{"compound": "thorium tetraboride", "space_group": "P4/mbm, No. 127", "method": "r²SCAN", "mean Bader basin volume V_Bader of Th [Å^3]": 19.5, "mean Bader basin volume V_Bader of B [Å^3]": 8.7}
{"compound": "TiRh4Pt4", "space_group": "Cm", "method": "r²SCAN", "mean Bader basin volume V_Bader of Ti [Å^3]": 8.7, "mean Bader basin volume V_Bader of Rh [Å^3]": 14.1, "mean Bader basin volume V_Bader of Pt [Å^3]": 16.4}